Calculated properties

When Ti3Bi intermetallic (No. 11) is calculated with r²SCAN, the bulk modulus K is 101 GPa.